DFT results

Calculations on Ti<sub>4</sub>CrPd<sub>3</sub> (P4/mmm) with DFT-r2SCAN yield a formation energy per atom of -0.4 eV/atom.

Calculations on Lu<sub>2</sub>BiO<sub>2</sub> (I4/mmm) with rMS-RPBEl (remark: doubtful: it includes the strain energy of another functional's geometry) yield a formation energy per atom of -2.5 eV/atom.

With DFT (LDA), we obtain for Pb<sub>4</sub>O<sub>2</sub>SBr<sub>2</sub> (C2/m) (remark: doubtful: it includes the strain energy of another functional's geometry) a formation energy per atom of -1.2 eV/atom.

With DFT-PBEsol, we obtain for Cs2UBr6 (Fm-3m) a formation energy per atom of -1.7 eV/atom.

With r2SCAN+rVV10, we obtain for CrBO4 (I-4) (remark: doubtful: it includes the strain energy of another functional's geometry) a formation energy per atom of -2.0 eV/atom.

With DFT-r2SCAN, we obtain for In<sub>5</sub>N<sub>4</sub>P (R3m) a formation energy per atom of 0.0 eV/atom.

Calculations on SrCuAsF (P4/nmm) with MS1 (remark: doubtful: it includes the strain energy of another functional's geometry) yield a formation energy per atom of -1.8 eV/atom.

Calculations on InSbSe (Cm) with r2SCAN+D3(BJ) yield a formation energy per atom of -0.4 eV/atom.

With SCAN+rVV10, we obtain for CsLiMgS2 (I-4m2) (remark: doubtful: it includes the strain energy of another functional's geometry) a formation energy per atom of -1.7 eV/atom.

With SCAN, we obtain for SrPbTa2O7 (C2) (remark: doubtful: it includes the strain energy of another functional's geometry) a formation energy per atom of -2.8 eV/atom.

With rev-vdW-DF2, we obtain for WSeTe (C2/m) (remark: doubtful: it includes the strain energy of another functional's geometry) a formation energy per atom of -0.3 eV/atom.

Calculations on NbTi<sub>2</sub>Te<sub>6</sub> (C2/m) with r2SCAN+SOC (remark: doubtful: it includes the strain energy of another functional's geometry) yield a formation energy per atom of -0.7 eV/atom.

Calculations on TaTiW<sub>2</sub>Mo<sub>2</sub> (I4/mmm) with DFT-PBEsol yield a formation energy per atom of -0.1 eV/atom.

Calculations on Zr<sub>2</sub>Sn (I4/mcm) with DFT-PBEsol yield a formation energy per atom of -0.5 eV/atom.

Calculations on LaTaO<sub>4</sub> (P2/c) with RPA@r2SCAN yield a formation energy per atom of -3.5 eV/atom.

Calculations on Ti2Ni2GaBi (I-42d) with DFT-HSE06 yield a formation energy per atom of -0.5 eV/atom.

With r2SCAN+SOC, we obtain for CaIrPtSi<sub>2</sub> (P4/nmm) a formation energy per atom of -1.0 eV/atom.

With rev-vdW-DF2, we obtain for CaAg3In (I4mm) (remark: doubtful: it includes the strain energy of another functional's geometry) a formation energy per atom of -0.2 eV/atom.

Calculations on a sheet of TaSnPtS<sub>6</sub> (Cm) (1 layer) with DFT-HSE06 (remark: doubtful: it includes the strain energy of another functional's geometry) yield a formation energy per atom of -0.6 eV/atom.

Calculations on MnPtCuAl (F-43m) with DFT-PBEsol yield a formation energy per atom of -0.4 eV/atom.

Calculations on CaInGaF<sub>6</sub> (P312) with BLYP (remark: doubtful: it includes the strain energy of another functional's geometry) yield a formation energy per atom of -3.0 eV/atom.

With DFT-PBEsol, we obtain for CrMo<sub>2</sub>Au<sub>12</sub> (I4/m) a formation energy per atom of 0.2 eV/atom.

With DFT-r2SCAN, we obtain for MnCo<sub>3</sub>Al<sub>2</sub> (P4/mmm) a formation energy per atom of -0.4 eV/atom.

Calculations on Ga<sub>5</sub>Al<sub>3</sub>Se<sub>7</sub>S (P3m1) with r2SCAN+D3(BJ) yield a formation energy per atom of -0.8 eV/atom.

With N12, we obtain for Sc<sub>2</sub>CoIn (P4/mmm) (remark: doubtful: it includes the strain energy of another functional's geometry) a formation energy per atom of -0.4 eV/atom.

Calculations on CdHgOSe (Pca2<sub>1</sub>) with MACE-MPA-0 (machine-learned potential) yield a formation energy per atom of -0.6 eV/atom.

With optB88-vdW, we obtain for Tl2ReCl2Br4 (C2/m) (remark: not the ground state; doubtful: it includes the strain energy of another functional's geometry) a formation energy per atom of -1.0 eV/atom.

With rev-vdW-DF2, we obtain for RhCoCuAl3 (Amm2) (remark: doubtful: it includes the strain energy of another functional's geometry) a formation energy per atom of -0.6 eV/atom.

With DFT-HSE06, we obtain for Be2GeSiAs2P2 (P1) a formation energy per atom of -0.3 eV/atom.

With DFT-HSE06, we obtain for Sn<sub>2</sub>GeSi<sub>4</sub>C<sub>3</sub> (Cm) (remark: doubtful: it includes the strain energy of another functional's geometry) a formation energy per atom of 0.4 eV/atom.

With r2SCAN+SOC, we obtain for La2AgF8 (C2/m) (remark: doubtful: it includes the strain energy of another functional's geometry) a formation energy per atom of -3.5 eV/atom.

With DFT-PBEsol, we obtain for MgPb<sub>7</sub>S<sub>8</sub> (C2/m) a formation energy per atom of -0.6 eV/atom.